MS-PBEl run on LiZrCu4 (space group F-43m), [110], [001] shear strain component = +3% finished: DOS near E_F (about ±0.2 eV) = 0.566 states/eV per atom
HISS run on SrCuFeB2 (space group I-4m2) finished: DOS near E_F (about ±0.2 eV) = 0.281 states/eV per atom, near-E_F spin polarization = -0.90 %, maximum atom-resolved spin moment = 2.896 μ_B
DFT (r2SCAN) run on PtPbAsO6 (space group P312) finished: DOS near E_F (about ±0.2 eV) = 0.362 states/eV per atom
mBEEF run on MgVPd2 (space group P4/mmm) finished: DOS near E_F (about ±0.2 eV) = 0.700 states/eV per atom
r2SCAN+SOC run on Ag2In5Al (space group I4/mmm) finished: DOS near E_F (about ±0.2 eV) = 0.442 states/eV per atom
LDA+U run on La3As2Bi (space group P-3m1), at the lattice parameters of Y3As2Bi finished: DOS near E_F (about ±0.2 eV) = 0.270 states/eV per atom
DFT (LDA) run on LaPt2As2 (space group I4/mmm) finished: DOS near E_F (about ±0.2 eV) = 0.451 states/eV per atom
DFT (PBEsol) run on Mg2Y3Sc (space group P4/mmm) finished: DOS near E_F (about ±0.2 eV) = 1.455 states/eV per atom
hybrid DFT (HSE06) run on Hf2VMo2 (space group R-3m), +3.6% [11-20] uniaxial strain, lateral dimensions fixed finished: DOS near E_F (about ±0.2 eV) = 0.734 states/eV per atom, energy difference ΔE with respect to the unstrained lattice = 14.45 meV atom⁻¹, axial stress under uniaxial loading (tensile positive) = 6.914 GPa
hybrid DFT (HSE06) run on NbCo2Cu (space group Fm-3m) (remark: doubtful: a missing or small moment may come from starting with too little spin, or none) finished: DOS near E_F (about ±0.2 eV) = 0.162 states/eV per atom, mean magnitude of the group velocity on the Fermi surface = 3.861 10⁵ m/s, VRH shear modulus G = 87.20 GPa, aggregate Young's modulus Y (VRH) = 232.1 GPa, elastic stiffness c11 = 286.5 GPa, elastic stiffness c12 = 199.2 GPa
hybrid DFT (HSE06) run on V3Ag (space group Cmmm), at the lattice parameters of V3Zn finished: DOS near E_F (about ±0.2 eV) = 0.611 states/eV per atom, mean magnitude of the group velocity on the Fermi surface = 4.838 10⁵ m/s
DFT (PBEsol) run on Hf3NbN4 (space group Pmmm) finished: DOS near E_F (about ±0.2 eV) = 0.315 states/eV per atom, VRH shear modulus G = 166.7 GPa, aggregate Young's modulus Y (VRH) = 420.3 GPa, ν_H = 0.260, polycrystalline longitudinal sound velocity = 6.367 km/s, transverse elastic wave velocity in the polycrystal = 3.624 km/s
TPSS run on TiNb2 (space group Fd-3m) finished: DOS near E_F (about ±0.2 eV) = 2.073 states/eV per atom
DFT (PBEsol) run on MnCo2Al (space group Fm-3m) finished: DOS near E_F (about ±0.2 eV) = 0.520 states/eV per atom, mean magnitude of the group velocity on the Fermi surface = 1.632 10⁵ m/s, near-E_F spin polarization = 84.78 %, maximum atom-resolved spin moment = 2.589 μ_B
hybrid DFT (HSE06) run on BaSrTiNbO6 (space group F-43m), at the lattice parameters of BaSrZrNbO6 finished: DOS near E_F (about ±0.2 eV) = 0.212 states/eV per atom
DFT (r2SCAN) run on Ta3W2Nb (space group P4/mmm) finished: DOS near E_F (about ±0.2 eV) = 0.915 states/eV per atom
WC run on NiGe (space group Pmmn) finished: DOS near E_F (about ±0.2 eV) = 0.337 states/eV per atom, mean magnitude of the group velocity on the Fermi surface = 4.841 10⁵ m/s
DFT (r2SCAN) run on NbMoSi4 (space group C2/m) finished: DOS near E_F (about ±0.2 eV) = 0.266 states/eV per atom, direction-averaged Drude plasma frequency = 4.044 eV, mean ρ_0 × λ over crystal directions = 17.80 10⁻¹⁶ Ω m²
BEEF-vdW run on YMgRh2Ge2 (space group P-3m1) finished: DOS near E_F (about ±0.2 eV) = 0.467 states/eV per atom
DFT (r2SCAN) run on Ta2NbSi (space group Ama2), (010)-plane biaxial strain: +1% finished: DOS near E_F (about ±0.2 eV) = 0.983 states/eV per atom, energy difference ΔE with respect to the unstrained lattice = 2.662 meV atom⁻¹, mean in-plane stress σ_∥ (positive = tensile) = 2.904 GPa
HSEsol+SOC run on PtZn2In (space group I-4m2) finished: DOS near E_F (about ±0.2 eV) = 0.140 states/eV per atom
hybrid DFT (HSE06) run on Sc3Sb2S (space group Immm) finished: DOS near E_F (about ±0.2 eV) = 0.299 states/eV per atom
DFT (PBEsol) run on WTi2Al (space group P4_2/mmc) finished: DOS near E_F (about ±0.2 eV) = 1.444 states/eV per atom
DFT (r2SCAN) run on CaPtMnSi2 (space group I-4m2) finished: DOS near E_F (about ±0.2 eV) = 0.398 states/eV per atom, near-E_F spin polarization = 28.98 %, maximum atom-resolved spin moment = 3.572 μ_B